wurtzite AlN with Fe on 8.33% of the cation sites (stress-free, one quasi-random Al44Fe4N48 cell, single domain) was studied in LDA (remark: not checked against measurements; the gap is narrow, which makes responses unsure), where its e33 equals 1.58 C m⁻², its e31 equals -0.64 C m⁻², its e15 equals -0.33 C m⁻² and its e31,f equals -1.16 C m⁻².
aqueous etching of the Si–O linkage of the cluster Si(OH)3-OB(OH)2, modelling borosilicate glass, by HF2⁻ and NH4⁺ (microsolvated by 3 additional H2O, c(preassociated etchant) = 1 mol/L, associative path) was studied in ωB97M-V/C-PCM//B3LYP-D4 (remark: this method missed its lab check), where its ΔG‡(25 °C, largest rise from reactants or any earlier minimum) equals 39.9 kJ/mol and its lg(k/s⁻¹) per bond from Eyring theory at 25 °C and c(preassociated etchant) = 1 mol/L equals 5.8.
An In atom (bonded to 7 O; to 6 O without the defect; 2.58 Å from the defect) at interstitial H (charge +1; as a hydroxyl; nearest metals Zn at 2.3 Å, Ga at 2.4 Å, In at 2.6 Å, Ga at 3.0 Å and In at 3.0 Å) in amorphous In-Ga-Zn oxide (In:Ga:Zn = 3:2:1) was studied in r2SCAN (remark: such values missed their lab check, which had only other elements; a learned potential made the glass; the sign means little, as η is near 1), where its quadrupole coupling constant C_Q of ¹¹⁵In equals -69 MHz and its ηQ equals 0.91.
CF3C(O)CC(CF)O adsorbed on Al/Cu-terminated θ-CuAl2(101) was studied in rev-vdW-DF2, where its longest carbon-fluorine bond length in the adsorbate equals 1.44 Å.
Within r2SCAN, an added Pt atom in CoSi2 (Fm-3m) (having taken the site of one Co, which it pushed off) (remark: not checked against measurements; a lower pair with a displaced host atom isn't counted; probably only metastable against splitting into two defects) is found to have a relative formation energy of Pt (most stable site = 0) under extreme Co-rich conditions, at which a native defect forms at no energy cost of 0.23 eV, a relative formation energy of Pt (most stable site = 0) under extreme Si-rich conditions, at which a native defect forms at no energy cost of 1.17 eV and a formation energy relative to the most stable Pt site, at the midpoint of the chemical potential range of 0.70 eV.
An O atom (bonded to 2 Ga and 1 Zn; 2.79 Å from the defect) at interstitial H (charge -1; as a hydroxyl; nearest metals Zn at 2.5 Å, Ga at 2.5 Å, Zn at 2.5 Å, Ga at 2.7 Å and Zn at 3.0 Å) in amorphous In-Ga-Zn oxide (In:Ga:Zn = 1:3:6) was studied in LAK on r²SCAN geometries (remark: such values missed their lab check; a learned potential made the glass; metals trap two of the electrons, and in HSE06 such forms are almost never as stable as charge +1; includes a lasting rearrangement of the glass), where its ¹⁷O quadrupole coupling C_Q (eQV_zz/h) equals 3.69 MHz.
Within PBEsol on HSE06 geometries, a Si vacancy complexed with P substituting for Si in 3C-SiC (F-43m) (3C polytype, charge -1, spin 1, about Cs symmetry, nucleus: Si with 4 C at 1.82 to 1.91 Å, 3.67 Å from the atom with the most spin) is found to have a net unpaired spin inside the atomic Voronoi polyhedron of 0.009 electrons.
Within r²SCAN+rVV10, the etch step (*Ge)(*GeH)2GeI + HI(g) → (*GeH)2GeI2 + *GeH (HI breaking the Ge-Ge back bond) on (110) surface of germanium with every outermost atom terminated by a single hydrogen atom (simulation box with 1.36 nm² in-plane area) is found to have a ZPE correction to the reactant adsorption energy of 0.02 eV.
an O vacancy with added H and F near the interface of monoclinic HfO2(001) on amorphous SiO2 (m-HfO2 side of interface 1, defect-interface separation 0.7 Å) was studied in HSE06 (remark: one site in one model), where its M_tot (spin) for charge state 0 equals 0.00 μ_B.
the reaction SiF3-OSn(OH)3 + OH⁻ (aqueous Si–O cleavage, Sn silicate cluster model) (3 additional explicit H₂O, etchant at 1 mol L⁻¹, associative reaction path) was studied in ωB97M-V/C-PCM//B3LYP-D4 (remark: this method missed its lab check; the metal has fewer neighbors than in many solids, so may react far more easily than its film; the metal may hold too few waters; forms with a further bridge, which can be much lower, were left out), where its ΔG‡(25 °C, largest rise from reactants or any earlier minimum) equals 40.0 kJ/mol and its base-10 logarithm of the per-bond Eyring rate in s⁻¹ at 25 °C and an etchant concentration of 1 mol L⁻¹ equals 5.8.
the reaction Ni(iPr-dad)* → Ni* + iPr-dad* on Al-terminated NiAl(100) (iPr-dad: 1,4-diisopropyl-1,4-diazabutadiene) was studied in r²SCAN+rVV10//rev-vdW-DF2 (remark: this method puts whole depositions too far uphill), where its surface reaction energy ΔE, each adsorbate in its own cell equals -0.23 eV.
Within DD-PBE0 on HSE06 geometries, Si substituting for In complexed with P on the In site in zinc-blende InP (+2 charge state, S = 1/2, symmetry close to Cs) is found to have a total net spin on indium atoms of 0.10 electrons, a total net spin on phosphorus atoms of 0.85 electrons and a total net spin on silicon atoms of 0.05 electrons.
Within DD-r²SCAN, Mn on Ga's site next to a vacancy of N in wurtzite GaN (P63mc) (net spin 3 μB at charge +2 and 4 μB at charge +1) is found to have an E(+/2+) - E_VBM of 0.78 eV and an E_CBM - E(+/2+) of 2.91 eV.
the HfSi(210) surface reaction HfBr3* → HfBr2* + Br* (Si-terminated slab, cell edges b < c < a) was studied in r²SCAN+rVV10//rev-vdW-DF2 (remark: the same calculation in rev-vdW-DF2 missed its lab check; the saddle has no imaginary mode on a rigid slab), where its Ea from the adsorbed reactant equals 0.71 eV.
Within harmonic transition-state theory on r²SCAN+rVV10//rev-vdW-DF2, SiH4* → SiH3* + H* over Si-terminated NiSi2(111) in the presence of 7.8 CO per nm² (slab area 1.15 × 10⁻¹⁴ cm² per cell) (remark: the same calculation in rev-vdW-DF2 missed its lab check on clean surfaces' barriers; the layer has a lower arrangement that the search missed; counts from the reactant's rearranged layer; the top may be too high, as its layer is in a higher form than the reactant's; the layer is metastable; only an estimate, as no saddle converged) is found to have a log10 of the reactive sticking probability at 300 °C, assuming no blocking by the layer of -6.3.
Within DD-r²SCAN + one-dimensional multiphonon theory with HSE06 coupling, interstitial N next to interstitial O in diamond cubic Si (Fd-3m) (net spin 1 μB at charge 0 and 0 μB at charge -1) (remark: one charge is never the lowest (negative U); such values missed their lab check badly, and real capture can be far faster) is found to have a σn (direct multiphonon, 300 K, q = 0) of 3.1e-14 cm².